Compound; System; Method; Remark; Result
bare ruthenium(0001); "reaction HfCp(NMe2)3 → C11H22HfN3* + H* (by C-H scission; HfCp(NMe2)3 = (cyclopentadienyl)tris(dimethylamido)hafnium) at a full inhibitor layer of benzotriazole (bound by benzotriazole → C6H5N3*; 1.9 per nm²), less one molecule per cell,, 1.57 nm² cell"; rev-vdW-DF2//r2SCAN+rVV10; not checked against measurements; E(adsorbed products) − E(separated reactants) -1.52 eV
elementary step CO2* → CO* + O* on the Ru/Si-terminated (110) surface of RuSi in the CsCl structure type; -; r2SCAN+rVV10//rev-vdW-DF2; the same calculation in rev-vdW-DF2 missed its lab check; "activation barrier relative to the adsorbed reactant 0.27 eV; energy of the activated complex relative to the reactant in the gas phase 0.04 eV"